Computed values

| Compound | Space group | Theory | Formation energy from the elements [eV per atom] |
|---|---|---|---|
| Zn₁₅AuO₁₂S₄ | Cm, no. 8 | DFT (r2SCAN) | -1.28 |
| Hf₂Ni₁₂P₇ | P-6, no. 174 | DFT (r2SCAN) | -0.74 |
| DyCr₄Al₈ | I4/mmm, no. 139 | DFT (r2SCAN) | -0.31 |
| Mg₁₆Cr₇NbN₂₄ | Pm, no. 6 | DFT (r2SCAN) | -0.90 |
| Ca15Cu16VO32 | Fmm2 | r²SCAN+U | -2.01 |
| LaPd6Sn4 | P-6m2 | DFT (r2SCAN) | -0.67 |
| Sr2CdSbP | Cmc21 | DFT (r2SCAN) | -1.06 |
| TaNi2Se2S | P21/m | r²SCAN+rVV10 | -0.66 |
| epsilon-Ag₂V₄O₁₁ | C2/m, no. 12 | hybrid DFT (HSE06) | -1.98 |
| CoAl₇Si₈O₂₈ | P1, no. 1 | DFT (r2SCAN) | -3.02 |
| AgIn₈ | I4/mmm, no. 139 | DFT (PBEsol) | 0.02 |
| BaCu | P6₃/mmc, no. 194 | rev-vdW-DF2 | -0.10 |